Calculated properties

## clean (001) surface of C54-type TiSi2, (ethylcyclopentadienyl)(pyrrolyl)ruthenium adsorbed, 1.57 nm² cell
r²SCAN+rVV10 results
remark: the adsorbed molecule has a nearly broken bond; the slab has a lower form
shortest distance from the molecule's Ru to the surface's Si: 2.36 Å
shortest distance from the molecule's N to the surface's Ti: 2.15 Å
shortest distance from the molecule's C to the surface's Ti: 2.66 Å
elongation of the molecule's most stretched Ru-C bond on adsorption: 91 %
net Bader charge of the adsorbed molecule: -0.98 e